formula & system & functional & remark & Ta 4f7/2 binding energy (referenced to the Fermi level, calibrated to one measured line) [eV] \\
\hline
distorted form of the adsorbate-free c-TaN(100) surface & surface Ta atom (bonded to 5 N, and to Cl of the adsorbate; 0.6 Å below the adsorbate-free surface's top heavy atom) beside reacted SiCl2 (split into ClSi (on N and Ta) and Cl (on Ta)), coverage 0.65 per nm² & RPBE ΔSCF on r2SCAN+rVV10 geometries & its lab check passed, but had no case like this; the thin slab distorts; the surface is metastable, as it has a lower form; includes a rearrangement of the slab; the slab is probably too thin, so it may be 0.4 eV off; its calibration, in a metal, may not carry over; other products may be lower & 24.15 \\